Simulation summary

compound  theory  remark  result
rhombohedral Ba3As2O8(0001)/cuprite Cu2O(111) interface  r2SCAN+rVV10  -  interfacial work of separation 0.97 J/m²; d_min (film–substrate) 1.92 Å; interface dipole (ID) -2.59 eV
Heusler Co2FeGa(111)/trigonal La2O2Se(0001) interface  r2SCAN+rVV10  this method failed a lab check: work of separation  interfacial work of separation 1.60 J/m²
Pt(111) on TaSi2(11−21) (C40 structure)  r2SCAN+rVV10  this method failed its lab check  interfacial work of separation 4.80 J/m²; metal–substrate work of adhesion W_a (not exceeding 2σ_metal) 4.20 J/m²; contact angle 0 degrees
I41/amd HfSiO4(101) on Pm-3m LaAlO3(110)  r2SCAN+rVV10  -  interfacial work of separation 1.74 J/m²; d_min (film–substrate) 2.02 Å; interface dipole (ID) -0.66 eV